Simulation summary

Formula  Space group  System  Functional  Remark  Result
isolated W atom adsorbed at the B-type ledge of Ir(111) (triangular microfacet geometry)  -  -  transition-state theory on r²SCAN+rVV10  this method missed its lab check on barriers; the search for paths was incomplete; the adatom is metastable, as it's lower once it enters or rearranges the surface; a saddle lies slightly off the traced path; the program warned about an electronic state; the prefactor is assumed, and may be tenfold off  hopping rate per path along the step edge, at its foot, at 25 °C 9e-06 s⁻¹; hopping rate per path along the step edge, at its foot, at 100 °C 0.030 s⁻¹; hopping rate per path along the step edge, at its foot, at 250 °C 310 s⁻¹; hopping rate per path along the step edge, at its foot, at 400 °C 52000 s⁻¹
bare Ta(110)  -  ordered monolayer of the sulfonic acid C18H38O3S (R-SO3H → RSO3* + ½ H2, R = octadecyl), 3.72 molecules per nm², 2 per cell  rev-vdW-DF2  this kind of calculation missed its lab check  monolayer thickness d between the uppermost atoms of the uncoated substrate and of the molecules, neglecting H 18.4 Å
aqueous HF + HCl etch step that breaks the Si-N bond of the SiCN model cluster Si(CH3)2(NH2)-NHSiH3  -  3 additional explicit water molecules, 1 M preassociated etchant, associative pathway  ωB97M-V/C-PCM//B3LYP-D4  this method missed its lab check; the change with temperature is unreliable; ωB97M-V's Si-N barriers are far below those from measured etch rates  base-10 logarithm of the per-bond Eyring rate in s⁻¹ at 80 °C and a pre-associated etchant concentration of 1 mol L⁻¹ 7.0
amorphous In-Ga-Zn-O (In:Ga:Zn = 1:3:2)  -  O atom (bonded to 1 Ga and 2 Zn; 3.14 Å from the defect) at interstitial H (charge -1; as H on metal; nearest metals Zn at 1.8 Å, In at 2.0 Å, Zn at 2.0 Å, Ga at 3.1 Å and Zn at 3.6 Å)  r2SCAN  such values missed their lab check; a learned potential made the glass; usually not the lowest form at this charge; includes a lasting rearrangement of the glass  ¹⁷O quadrupole coupling C_Q (eQV_zz/h) 5.12 MHz; electric field gradient asymmetry parameter 0.53
SiH3N(CH3)2* → SiH2N(CH3)2* + H* step on RhSi(011) with Si termination, MnP prototype, axes b < a < c, and 10.1 F per nm² preadsorbed  -  cell cross-section 1.58 nm^2  harmonic transition-state theory on optB88-vdW//rev-vdW-DF2  the same calculation in rev-vdW-DF2 missed its lab check on clean surfaces' barriers; the layer has a lower arrangement that the search missed; the surface itself rearranges; counts from the reactant's rearranged layer; may include a further rebuilding of the surface; any barrier to entering the layer is left out; may be too fast, as any rise to the separated fragments isn't counted  log10(sr) at 300 °C, with sr the reactive sticking coefficient without blocking by the layer 0.0
gallium nitride GaN  -  pair made of a Mn-for-Ga substitution and a Li-for-Ga substitution (Mn_{Ga}–Li_{Ga}), charge -2, Cs symmetry, local vibrational mode: the 5th highest of 8, mainly a stretch of N-Li, in a phonon gap  r2SCAN  its lab check passed, but had no case like this  vibrational frequency in the harmonic approximation 431 1/cm; harmonic wavenumber ν̃ of the ⁶Li-labeled defect (⁶Li replacing ⁷Li) 452 1/cm; harmonic vibrational frequency with one ¹⁴N atom 2.13 Å from the defect's Li replaced by ¹⁵N 426 1/cm
hydroxylated anatase TiO2(001) surface (4.7 terminal OH/nm²)  -  surface O atom (bonded to 2 Ti, and to Hf of the adsorbate; 1.4 Å below the adsorbate-free surface's top heavy atom; one of 2 alike) beside intact adsorbed HfF4, areal coverage of 0.78 per square nanometer  PBEsol ΔSCF on r²SCAN+rVV10 geometries  its lab check passed, but had no case like this; the real surface's full reconstruction is left out  O 1s core ionization energy (relative to the vacuum level of the surface with no adsorbate, calibrated using one experimental peak) 535.55 eV; O 1s core-level shift with respect to the substrate line -0.14 eV
Mg 2-atom cluster on α-cristobalite SiO2(101) with 4.9 F per square nanometre  -  lowest-energy isomer identified, without surface reaction  rev-vdW-DF2  the same calculation in r2SCAN+rVV10 missed its lab check  per-atom dissociation energy of the supported cluster into isolated adatoms 0.02 eV; detachment energy of one atom to an isolated adatom 0.04 eV; energy per atom relative to the bulk metal 1.22 eV; cohesive energy per atom of the adsorbed cluster, including its bonding to the surface, vs. free atoms (positive = bound) 0.16 eV
titanium silicide TiSi2  Fddd  freestanding 1.24 nm (111) film, a<b<c axis convention, 20 atomic layers, both sides ending in Si with the cut 0.28 Å above the next Si layer, ordered layer of adsorbed Cl (4.4 atoms/nm²) on the top surface, evaluated at 300 K for current along [1-10]  r2SCAN  not checked against measurements  ballistic electrical conductance per unit transverse length 6.73 G₀/nm; ballistic conductance normalised to cross-sectional area 0.420 ×10¹⁵ S/m²; Sharvin conductance per unit area relative to the bulk value 0.676; conductivity normalised by its bulk value at the same constant τ 0.296
elementary step AlI3* + NiCl2* → AlClI3* + NiCl* on Al-terminated Ni2Al3(10-11)  -  -  harmonic transition-state theory on rev-vdW-DF2  this method missed its lab check on barriers; further bonds break past the saddle  log10 k_fwd (s⁻¹ per site, unit coverages) at 200 °C 1.2; log10 k_fwd (s⁻¹ per site, unit coverages) at 300 °C 3.2; log10 k_fwd (s⁻¹ per site, unit coverages) at 400 °C 4.6
amorphous Ta2O5 with 4.7 OH per nm²  -  N atom (in C4H14N2OZr; bonded to H, 2 C and Zr; donating an H bond to O) of the adsorbed product of the step O-Zr(NMe2)3* + H2O → O-Zr(NMe2)2(OH)* + HNMe2 (earlier: Zr(NMe2)4 binds at O-H and loses NMe2 as HNMe2), coverage 0.79 per nm²  HSE06 ΔSCF on r²SCAN+rVV10 geometries  its lab check passed, but had no case like this; one small patch, and a learned potential made the glass; the surface is metastable, as it has a lower form; one NMe2 had taken a further hydrogen beforehand, which the equation doesn't show; the product may have lower forms  N 1s core ionization energy (relative to the vacuum level of the surface with no adsorbate, calibrated using one experimental peak) 404.84 eV
a 5-atom In cluster on bare InP(110)  -  unreacted with the surface  rev-vdW-DF2  the same calculation in r2SCAN+rVV10 missed its lab check; the flat form isn't level  heaped or upright form energy, taken relative to the flat-lying form 0.51 eV
near-interfacial As vacancy in the HfO2/InAs(001) heterostructure (In-terminated substrate)  -  1.9 Å into the InAs from interface 1, the upper cation-terminated (001) face of InAs against HfO2, site bonded to 4 In  r2SCAN  one site in one model; one charge is only metastable; not converged with the cell's size; the same calculation in HSE06 missed its lab check  thermodynamic charge transition level ε(+3/+1) referenced to the InAs valence band maximum -0.08 eV; thermodynamic charge transition level ε(+2/+1) referenced to the InAs valence band maximum -0.22 eV; thermodynamic charge transition level ε(+1/0) referenced to the InAs valence band maximum 0.54 eV
gallium aluminum antimonide GaAlSb2  P-4m2  P-for-Ga substitution (P_{Ga}), ordered alloy  r²SCAN+rVV10 with HSE06 band edges  -  lowest stable charge state 0.00 e
amorphous In-Ga-Zn-O (In:Ga:Zn = 1:4:1)  -  Ga atom (neighbours O at 1.88, 1.90, 1.94 and 2.34 Å; nearest metal Zn at 2.84 Å; 1.65 Å from the defect) with the most spin in its sphere at an O vacancy (charge +1; the missing O was bonded to 2 Ga and 1 Zn; nearest metals Ga at 1.7 Å, Zn at 1.7 Å, Ga at 2.9 Å, Ga at 3.1 Å and Ga at 3.3 Å)  HSE06 on r²SCAN geometries  not checked against measurements; a learned potential made the glass; this method's Ga and In couplings were 30 to 70% too small in two measured radicals; the isotropic part lacks core polarization; this form is never the stable one in HSE06  Fermi contact term of the ⁶⁹Ga nucleus 2502 MHz; smallest-magnitude principal value of the ⁶⁹Ga hyperfine tensor 2440 MHz; intermediate-magnitude ⁶⁹Ga A-tensor principal component 2443 MHz; ⁶⁹Ga hyperfine principal value (largest in magnitude) 2623 MHz
TS for the homogeneous vapor-phase exchange of ligands that converts MoO2F2 and SiH(CH3)3 into MoH(O)2F and SiF(CH3)3  -  on the singlet potential energy surface  ωB97X-D3(BJ)  -  Mo···F separation in the bond undergoing cleavage 2.06 Å; breaking-bond Mo-F MBO 0.38; Si···H separation in the bond undergoing cleavage 1.75 Å; breaking-bond Si-H MBO 0.35; Mo···H separation in the nascent bond 1.79 Å; Mayer bond order of the forming Mo-H bond 0.56